Computed values

- AsO2SbSc2Zn2 (space group P4mm): PET-MAD-S 1.6 (machine-learned potential) lowest zone-centre optic mode frequency (negative when imaginary) 36.30 cm^-1
- CTaV (space group P21/m): SevenNet-0 (machine-learned potential) lowest zone-centre optic mode frequency (negative when imaginary) 113.5 cm^-1
- PS (space group C2/c), under an applied pressure of 4 GPa: vdW-DF-C09 lowest zone-centre optic mode frequency (negative when imaginary) -46.37 cm^-1
- AgKO2 (space group Pmmm): N12 lowest zone-centre optic mode frequency (negative when imaginary) 100.5 cm^-1